Computed values

Within DFT-r2SCAN, the tetragonal GaAuMg2Se4(100) surface in I-42m, #121 (8.9 Å thick film) is found to have a calculated direct band gap of 1.698 eV.

Within DFT-PBEsol, a thin film exposing the (110) face of RaTe (radium telluride) (around 13 angstroms thick, outermost radium swapped out for barium) is found to have a valence band maximum below the vacuum level of 3.93 eV.

Within SevenNet-0 (machine-learned potential), the (001) surface of CuZrF6 in C2/m (12.4 Å film) is found to have a surface energy σ of 0.14 J/m^2.

Within DFT-PBEsol, a neutral Li interstitial in CuIn5Se8 in C2 (28-atom cell) is found to have a displacement d_max of the most displaced host atom of 0.470 Å.

the tetragonal CdLi2SiS4(100) surface in I-4, #82 (5.6 Å thick film) was studied in DFT-HSE06, where its surface energy σ equals 0.47 J/m^2.

Within DFT-r2SCAN, orthorhombic Nb15Ta in Cmmm, #65 is found to have an a-axis length of 6.625 Å, a lattice parameter b of 9.308 Å and a lattice parameter c of 9.339 Å.

Zinc incorporated on the germanium sublattice (site 1 of 2) in trigonal Ti2Ge in P31m, #157 (site fraction 1/9) was studied in DFT-HSE06, where its ΔE_sub equals 2.39 eV.

cubic H8N2ClF in F-43m, #216 was studied in DD-r²SCANH, where its calculated energy band gap equals 9.36 eV.

A neutral Zr-on-Ti antisite in ZrTi2O6 in C2 (36-atom cell) was studied in DFT-HSE06, where its calculated largest spacing between adjacent energy levels near the Fermi level equals 5.582 eV and its calculated electronic gap between occupied and empty levels equals 5.582 eV.

Within DFT-PBEsol, a neutral Rh-on-As antisite in BaFeRhAs2 in I-4m2 (25-atom cell, from the pure elements) (remark: doubtful) is found to have a defect formation enthalpy ΔH_f of 2.31 eV.

Within DFT-PBEsol, orthorhombic Cd2Re5MnGe4 in Cmmm, #65 (remark: not the ground state; doubtful: the cell and its end members may not have kept one structure) is found to have an enthalpy of mixing ΔH_mix from the P6/mmm end members Mn3CdGe2 and Re3CdGe2 of -7.673 meV/atom.

Within DFT-r2SCAN, tetragonal HfGeO4 (hafnium germanate) in I41/amd, #141 is found to have an electron band mass of 0.47 mₑ.

Pt substituting for Li in Li2MnBr4 in Cmmm (1 in 8) was studied in DFT-PBEsol, where its ΔE_sub equals 5.03 eV.

Within PET-OMat-S (machine-learned potential), IrCoGe2 in Fm-3m is found to have an arithmetic mean of the Voigt and Reuss shear moduli of 19.75 GPa, a Hill Young's modulus E_H of 56.90 GPa, a single-crystal elastic constant C11 of 192.1 GPa, a single-crystal elastic constant C12 of 142.7 GPa, a single-crystal elastic constant C44 of 17.00 GPa and a Poisson's ratio (Voigt–Reuss–Hill average) of 0.440.

Within HISS, the (100) surface of Tl2MnSiSe4 in I-42m (11.9 Å film) (remark: not the ground state) is found to have a maximum local spin moment of 4.615 μB.

Within DFT-PBEsol, orthorhombic AlYC in Cmcm, #63 is found to have a near-Fermi-level density of states (DOS, window half-width ≈ 0.2 eV) of 0.136 states/eV per atom, an arithmetic mean of the Voigt and Reuss shear moduli of 76.21 GPa, a Hill Young's modulus E_H of 184.8 GPa, a Poisson's ratio (Voigt–Reuss–Hill average) of 0.213, a speed of sound (longitudinal, polycrystalline) of 6.861 km/s and a polycrystalline shear wave velocity of 4.144 km/s.

triclinic CaSb2F12 in P-1, #2 was studied in rVV10, where its arithmetic mean of the Voigt and Reuss shear moduli equals 8.62 GPa, its Hill Young's modulus E_H equals 22.25 GPa and its Poisson's ratio (Voigt–Reuss–Hill average) equals 0.290.

Mn substituting for Mg (5-fold site) in Mg3BN3 in P4/mmm (1 in 24) was studied in DFT-HSE06, where its calculated largest spacing between adjacent energy levels near the Fermi level equals 1.354 eV, its calculated electronic gap between occupied and empty levels equals 1.354 eV, its net spin magnetic moment per cell equals 5 μB and its maximum local spin moment equals 4.083 μB.

A two-dimensional (2D) nanosheet of rhombohedral ZrTe2 (zirconium ditelluride) in R-3m, #166 (2-layer) was studied in rVV10, where its near-Fermi-level density of states (DOS, window half-width ≈ 0.2 eV) equals 0.298 states/eV per atom.

Within vdW-DF-C09, rhombohedral PtPd2CoSe6 in R-3, #148 is found to have a calculated energy band gap of 0.00 eV.

Within PET-OMAD-S+D3(BJ) (machine-learned potential), Cs2CaZn2Se2S2 in C2/m is found to have a formation energy of -1.31 eV/atom.

A two-dimensional (2D) nanosheet of tetragonal LiO2Cl in P42/ncm, #138 (2-layer) was studied in PBEsol+D3(BJ), where its electron band mass equals 0.90 mₑ.

Within B3PW91, TlSe-type GaInTe2 is found to have a calculated largest spacing between adjacent energy levels near the Fermi level of 0.788 eV and a calculated electronic gap between occupied and empty levels of 0.788 eV.

Within DFT-HSE06, Rb2TeSeS4 in P1 is found to have an arithmetic mean of the Voigt and Reuss shear moduli of 5.53 GPa, a Hill Young's modulus E_H of 14.76 GPa, a largest normal-mode wavenumber at the simulation cell's Brillouin-zone center of 497.1 cm^-1, a Poisson's ratio (Voigt–Reuss–Hill average) of 0.334, a speed of sound (longitudinal, polycrystalline) of 2.624 km/s and a polycrystalline shear wave velocity of 1.311 km/s.

CaSnGeP2 in R3m was studied in DFT (LDA), where its strong-absorption edge at α = 10 × 10⁴ cm⁻¹ equals 0.855 eV, its optical reflectance for 589 nm light equals 47.07 %, its imaginary refractive index (589 nm) equals 1.587, its n at 193 nm equals 0.649 and its imaginary refractive index (193 nm) equals 2.088.

Tantalum incorporated on the molybdenum sublattice in trigonal MoV2TiN4 in P3m1, #156 (site fraction 1/4) was studied in PET-MAD-S 1.6 (machine-learned potential), where its ΔE_sub equals -1.71 eV.

Within DFT-PBEsol, sulfur incorporated on the tellurium sublattice in monoclinic Ge3Se2Te in P21/m, #11 (site fraction 1/8) is found to have an a-axis length of 6.740 Å, a lattice parameter b of 3.938 Å, a lattice parameter c of 10.91 Å, an average distance from the dopant site to its 6 nearest neighbors of 2.901 Å and a relative change in mean atomic volume of -0.640 %.

Cadmium incorporated on the indium sublattice (site 4 of 5) in monoclinic In5TlS6 in P21/m, #11 (site fraction 1/20) was studied in DFT-HSE06, where its calculated largest spacing between adjacent energy levels near the Fermi level equals 0.886 eV, its calculated electronic gap between occupied and empty levels equals 0.631 eV, its net spin magnetic moment per cell equals 1 μB and its maximum local spin moment equals 0.135 μB.

orthorhombic EuH2C2O6 in Amm2, #38 was studied in DFT-PBEsol, where its maximum local spin moment equals 6.111 μB.

Cobalt incorporated on the hafnium sublattice in rock-salt hafnium mononitride in Fm-3m, #225 (site fraction 1/16) was studied in DFT-PBEsol, where its ΔE_sub equals 4.78 eV.

the monoclinic Mo4W2TaTi2(001) surface in C2/m, #12 (13.4 Å thick film) was studied in EAM (force field), where its surface energy σ equals 1.72 J/m^2.

Within SG4, the triclinic Sn2CuLa8(010) surface in P-1, #2 (19.3 Å thick film) (remark: doubtful: it includes the strain energy of another functional's geometry) is found to have a surface energy σ of 1.00 J/m^2.